First-principles data

the polar Pca2₁ phase of ZrO2 with 3.12 cat.% Ge and 3.12 cat.% Ti (cell and ions relaxed to zero stress, single Zr30GeTiO64 SQS cell) was studied in r2SCAN+rVV10, where its density equals 5.966 g/cm³ and its effective polar phonon frequency equals 291 cm-1. Within r2SCAN-D4//ωB97X-D3(BJ), GaH(OH)⁻ formation through loss of neutral OH in DEA to gaseous GaH(OH)2 (remark: not checked against measurements) is found to have a thermochemical threshold energy at 0 K of 3.00 eV.